DFT results

Task: estimate the DFT-HSE06 result for In24WSi23O72 in C2.
Answer: theoretical band gap 1.3 eV

Task: estimate the DFT-HSE06 result for spinel cadmium cobaltite.
Answer: theoretical band gap 3.8 eV

Task: estimate the r²SCAN+rVV10 result for CdAlSbS in R3m.
Answer: theoretical band gap 0.6 eV

Task: estimate the DFT-HSE06 result for AgCdGaTe3 in C222.
Answer: theoretical band gap 1.0 eV

Q: What does DFT-HSE06 give for Cu2Al2Se3S in C2?
A: The theoretical band gap is 2.5 eV.

Q: What does DD-r²SCANH give for α-alumina in R-3c?
A: The theoretical band gap is 10.2 eV.
In the lab, Al2O3 (R-3c) shows a band gap of 8.8 eV (α, direct).

Task: estimate the r²SCANh result for Mg2SnSi(SO4)6 in R3.
Answer: theoretical band gap 5.1 eV

Q: What does DFT-HSE06 give for CsSnSbTe3 in P3m1?
A: The theoretical band gap is 0.8 eV.

Q: What does DFT-HSE06 give for t-barium tetrafluorostannate?
A: The theoretical band gap is 4.4 eV.

Task: estimate the G0W0 with spin-orbit coupling result for Na2MgBr2Cl2 in Pbam.
Answer: theoretical band gap 7.1 eV

Q: What does HSE06+D3 give for Y12In11GaS36 in Pm?
A: The theoretical band gap is 3.0 eV.

Q: What does GW (G0W0 from r²SCAN) give for double perovskite calcium orthotellurate (start: r²SCAN)?
A: The theoretical band gap is 6.3 eV.